Computed values

At the DFT (r2SCAN) level, MgBeSe2 (I-42d, No. 122) shows a G-modulus of 30 GPa and a Young's modulus of elasticity of 78 GPa. According to r²SCAN+rVV10, La2NiSb2 (P63/mmc) has a B0 of 75 GPa. According to DFT (r2SCAN), the (100) facet of Sr4Nb5O15 (C2/m, No. 12) has an E_surf of 1.43 J/m². According to DFT (r2SCAN), Ca3Pd3Al (Cmcm) has a D_calc of 4.96 g/cm^3, an energy above the convex hull of competing phases of 16 meV atom⁻¹, a cohesive energy Ec of 3.90 eV per atom and a DOS(EF) of 0.45 per eV per atom. According to r²SCAN+rVV10, the (0001) facet of apatite-type Ba5(AsO4)3F has a semilocal electron affinity χ = E_vac − EC of 0.74 eV and an IE (semilocal DFT) of 5.76 eV. At the DFT (r2SCAN) level, the (211) facet of TlPd3O4 (Fm-3m, No. 225) (remark: may be polar) shows an E_surf of 1.44 J/m². At the r²SCAN0 level, Ca16YZr15O48 (P-1, No. 2) shows a V/N of 12.8 Å3/atom. According to DFT (r2SCAN), a neutral Pt vacancy in Na2Pt3In (R-3m) has a vacancy-induced change in total magnetic moment of 0.00 μB. According to a search for hops corrected in HSE06 (with a learned potential, which alone relaxed some or all structures), AlTaO4 (Pbcn, No. 60) (ion: Cu, by: interstitial, directions: 1) (remark: here with no correction for the supercell's size) has a lowest barrier to long-range interstitial Cu migration with the HSE06 hybrid functional of 1.18 eV. According to the RPA on the rivals' mixture (on r²SCAN's orbitals), Ti8C2N (C2/m, No. 12) has a ΔE_RPA relative to the competing phase mixture of 96 meV atom⁻¹. According to DFT (PBEsol), the (11-26) surface of Zr3N2 (R-3c) has an E_surf of 2.31 J/m². At the DFT (r2SCAN) level, the (110) facet of Hf5TaGe4 (P4/m, No. 83) shows a WF of 4.29 eV.